DFT results

Within RPBE, NbLaBa2O6 in C2/m (remark: doubtful) is found to have a harmonic average of the effective mass of holes over crystal directions of 1.579 m₀.

Within PBE+D4, Al6P2AsSb3 in Pmm2 is found to have a harmonic average of the effective mass of holes over crystal directions of 0.245 m₀.

Within DFT-r2SCAN, indium monobromide in Cmcm is found to have a harmonic average of the effective mass of holes over crystal directions of 0.325 m₀ and a temperature of fusion (T_fus) of 415.4 K. In the lab, it shows a melting point of 548 K.

Within GFN1-xTB (tight binding), GeSi11 in P-4m2 ((001) biaxial strain, ε = +1.2%) is found to have a harmonic average of the effective mass of holes over crystal directions of 0.302 m₀, an energy difference ΔE with respect to the unstrained lattice of 2.510 meV atom⁻¹ and an average in-plane normal stress (+ tensile, − compressive) of 1.487 GPa.

MgCuNaTe2 in P-4m2 was studied in DFT-PBE, where its harmonic average of the effective mass of holes over crystal directions equals 0.370 m₀.

Hf2SrBaO6 in P4/mmm was studied in mBJ (remark: doubtful), where its harmonic average of the effective mass of holes over crystal directions equals 1.515 m₀.

PbZnSSe in P3m1 (-0.75% uniaxial strain along [1-100]) was studied in vdW-DF2 (remark: doubtful: the gap is so narrow that the bands may be inverted), where its harmonic average of the effective mass of holes over crystal directions equals 0.327 m₀.

Within DFT-PBE, W2NaK3O6 in P-3 is found to have a harmonic average of the effective mass of holes over crystal directions of 2.808 m₀.

SnMgO2 in P4mm (at 6 GPa) was studied in DFT (LDA), where its harmonic average of the effective mass of holes over crystal directions equals 0.545 m₀.

Zr2PbCaO6 in Pmm2 was studied in DFT-PBE, where its harmonic average of the effective mass of holes over crystal directions equals 1.162 m₀.

thortveitite-type indium pyrosilicate ((001) biaxial strain, ε = -1%) was studied in mBJ (remark: doubtful), where its harmonic average of the effective mass of holes over crystal directions equals 2.774 m₀.

WMo3S4Te4 in Pm was studied in MS2, where its harmonic average of the effective mass of holes over crystal directions equals 1.256 m₀.